Cd6TeS3Se2 (Cm), neutral Cd vacancy (site 6 of 6), 36-atom cell / r2SCAN+D3(BJ)-ATM / calculated widest gap near the Fermi level: 1.275 eV / calculated gap between filled and empty levels: 0.000 eV
ordered InTe0.5Se0.5 (Cm), 2D slab, 1 monolayer / PBE+D3(BJ) / formation energy: -0.30 eV per atom
Si (0 0 1), film thickness: 16.3 Å, termination: H / PBEsol / calculated band gap: 0.80 eV; vs measured: bulk Si (diamond structure, Fd-3m): band gap = 1.12 eV
PbCdSeTe (R3m) / r2SCAN / lattice constant a: 4.330 Å / lattice constant c: 21.21 Å
PtPd2Cs2S4 (Fmmm) / PBEsol / transverse speed of sound in a polycrystal: 1.317 km/s / elastic Debye temperature: 147.9 K
3R-MoTe2, 2D slab, 1 monolayer / rev-vdW-DF2 / cleavage energy: 0.36 J/m²
Ga2In3PAs4 (Imm2) / PBE / bulk modulus: 55 GPa
Zr2Hf3S9Se (Cm), P-for-S substitution (P_S) (site 4 of 9), substitution level 1/18 / r2SCAN+D3(BJ)-ATM (remark: doubtful: it includes the strain energy of another functional's geometry) / substitution energy: 2.90 eV
InB2N3 (R-3c), sheet, 1 layer / LDA / calculated smallest direct gap: 3.356 eV
YLaO3 (P3m1), neutral O vacancy (V_O) (12-fold site), periodic cell with 30 atoms / HSE06@PBE / calculated widest gap near the Fermi level: 3.662 eV / calculated gap between filled and empty levels: 1.705 eV
ZrHfSeS5 (Pm), 2D slab, 1 monolayer / rev-vdW-DF2 (remark: doubtful) / electron affinity: 4.98 eV
Zn5C2Te (P31m), neutral Zn vacancy (V_Zn) (site 2 of 2), biaxially strained by -2% in the (0001) plane (ordered-cell indices), supercell of 24 atoms / PBE / mean outward shift of the defect site's first shell of neighbours: 0.044 Å / largest shift of a host atom: 0.319 Å